Calculated properties

| formula | space group | case | method | remark | result |
|---|---|---|---|---|---|
| HfZr12Zn3 intermetallic | P4/mmm, tetragonal | neutral zirconium antisite on the zinc site (site 1 of 2), 32-atom supercell, elemental reference states | r²SCAN+D3(BJ)-ATM | - | formation enthalpy 1.56 eV |
| ordered Hf0.5Zr1.5N | Cmmm, orthorhombic | neutral nitrogen monovacancy (site 1 of 3), 24-site supercell | BEEF-vdW | - | density of states N(E) averaged over approximately EF ± 0.4 eV 0.617 states/eV per atom |
| RuPt4Al2 intermetallic | I4mm, tetragonal | - | r²SCAN+SOC | - | density of states N(E) averaged over approximately EF ± 0.4 eV 0.743 states/eV per atom |
| V2Pt3 intermetallic | I4/mmm, tetragonal | neutral boron interstitial defect, 25-atom supercell, Pt-rich conditions | DFT-PBEsol | - | formation enthalpy 0.99 eV |
| NiAlS2 | I-42d | (110) surface, 7.3 Å film | DFT-r2SCAN | - | E_vac − E_CBM 4.88 eV |
| ZrTeHI | R3m, rhombohedral | - | DFT (LDA) | - | calculated minimum vertical band gap 1.688 eV |
| Zr2Cu2Zn intermetallic | P4/mbm, tetragonal | mercury at the zinc position, 1/6 substitution | DFT-PBEsol | - | density of states N(E) averaged over approximately EF ± 0.4 eV 0.898 states/eV per atom |
| PtNi2Cu3 | Cm | neutral Ni-on-Pt antisite, 36-atom cell | DFT-PBEsol | - | mean outward displacement of first-shell atoms from the defect site -0.040 angstrom; largest atomic shift in the host crystal 0.051 angstrom |
| YGe3 (yttrium germanide) | Cmcm, orthorhombic | (100)-oriented surface, slab thickness = 4.0 Å | DFT-HSE06 | doubtful: it includes the strain energy of another functional's geometry | γ_surf 0.94 J m-2 |
| Na2ZrTeO6 | R-3, rhombohedral | - | DFT-PBEsol | - | me* 0.52 mₑ |
| LiInMn4Rh6 intermetallic | I4/mmm, tetragonal | - | v2-sregTM | - | density of states N(E) averaged over approximately EF ± 0.4 eV 0.811 states/eV per atom; spin polarisation in the vicinity of the Fermi level 59.10 %; largest local magnetic moment (spin contribution) 3.420 μB |
| RbInW2O8 (rubidium indium tungsten oxide) | P-3m1, trigonal | - | HSEsol | - | calculated largest Eg near the Fermi energy 6.421 eV; calculated E_gap (HOMO-LUMO) 6.421 eV |
| AsSeCl | - | neutral arsenic antisite on the selenium site in a sheet, 36-site supercell | DFT-HSE06 | doubtful | net magnetic moment of the simulation cell (spin only) 1 μB |
| BaSrBiAt | R3m | (11-20) surface, 10.0 Å film | DFT-HSE06 | - | calculated band-gap energy 1.18 eV |
| LaAu2Ag2 intermetallic | I4/mmm, tetragonal | (100)-oriented surface, slab thickness = 10.0 Å | r²SCAN+SOC | - | density of states N(E) averaged over approximately EF ± 0.2 eV 0.468 states/eV per atom |
| Cd3Sn3WO12 (cadmium tin tungsten oxide) | R3, rhombohedral | neutral oxygen monovacancy (site 1 of 4), 38-atom supercell, elemental reference states | r²SCAN+D3(BJ) | - | formation enthalpy 3.05 eV |